compound; symmetry; functional; mean atomic volume [Å³/atom]
YTi₂Rh₃; P4/mmm; r2SCAN+SOC; 16.5
spinel CdGa₂O₄; Fd3̄m; PET-OMat-S (machine-learned potential); 12.0
TlZnF₃; Pm3̄m; DFT (LDA); 13.2
Ga3Al4Sb7; I-4m2; PET-MAD-S 1.6+D3(BJ) (machine-learned potential); 28.8